First-principles data

r2SCAN ΔSCF on r2SCAN+rVV10 geometries predicts that a C atom (bonded to 3 H and Ga; one of 2 alike) of intact adsorbed GaMe3 on bare AlN(10-10) (coverage 1.08 per nm²) (remark: its lab check passed, but had no case like this; partly dissociated, with a bond stretched by over 18%; at best metastable, as a reacted form is lower) has a C 1s core-level binding energy (CLBE, from the surface's pre-adsorption vacuum level, aligned to one measured peak) of 288.43 eV. RPBE//r2SCAN+rVV10 predicts that the reaction O-H* + WF6 → O-WF5* + HF (first ligand exchange) on hydroxylated wurtzite ZnO(0001) surface with a bridging OH density of 5.6 nm⁻² (slab model with a 1.08 nm² lateral cell) (remark: r2SCAN+rVV10 missed its lab check on barriers; a higher saddle may lie on the way; the polar slab has an unscreened field) has a saddle-point energy relative to the separated reactants of 0.31 eV and a reverse reaction barrier relative to the adsorbed product state of 1.13 eV. r2SCAN+rVV10 predicts that tetrakis(ethylmethylamido)hafnium adsorbed on a full inhibitor layer of pyridine (bound by pyridine → pyridine*; 2.5 per nm²), less one molecule per cell, on bare Ru(0001) (1.57 nm² cell) has a shortest adsorbate–surface H–Ru distance (H of the adsorbate, Ru of the surface) of 2.22 Å, a Hf height of the precursor above the pristine layer's top heavy atom of 2.9 Å and a net Bader charge of the adsorbed molecule of 0.03 e. r2SCAN+rVV10//rev-vdW-DF2 gives the reaction Ta(CH3)3Cl2* → Ta(CH2)(CH3)2Cl2* + H* on Si-terminated TaSi2(10-12) (remark: this method puts whole depositions too far uphill) a ΔE of reaction with adsorbates at infinite separation of -0.77 eV. CCSD(T)//PBE0-D3(BJ) gives the gas-phase reaction SbH2(SMe) → SbH + MeSH (remark: not checked against measurements) a ΔH_298K for the reaction of 126.9 kJ/mol. DFT (r2SCAN) gives Ga on Ge's site next to interstitial H in diamond-cubic Ge (Fd-3m) (at the measured lattice, charge 0, atom: Ga with 1 H at 1.72 Å and 3 Ge at 2.40 Å, part of the defect) a ground-state partial charge on gallium from Bader analysis of 0.44 e. DD-PBE0 predicts that interstitial O in amorphous In-Ga-O with an In/Ga atomic ratio of 3/1 (site hosting a peroxide anion at net defect charge 0, cation–O distances 1.96 Å (Ga) and 2.20 Å (In) for one atom, 1.88 Å (Ga) and 2.56 Å (In) for the other) (remark: a learned potential made the glass; not checked against measurements, and a related check on crystals missed; one site in one model) has a (−2/0) charge transition level below the CBM of 0.99 eV and a (−2/0) charge transition level above the VBM of 2.02 eV. ωB97M-V//r2SCAN+rVV10 gives the reaction S-H* + SiMe3(NMe2) → S-SiMe3* + HNMe2 (first ligand exchange) on zinc-blende ZnS(110), with one H2S for each top Zn, a third of them split into SH and H (slab model with a 1.22 nm² lateral cell) (remark: r2SCAN+rVV10 missed its lab check on barriers; a barrierless path may exist; a higher saddle may lie on the way; a lower path may exist; the reference surface relaxed to a lower form; the saddle covers only a later part of the step) an activation barrier relative to the start of the reaction pathway of 2.95 eV, a saddle-point energy relative to the separated reactants of 1.94 eV, a reverse reaction barrier relative to the adsorbed product state of 1.12 eV and an effective energy barrier including the desorption step (largest climb from any state to any later state) of 2.95 eV.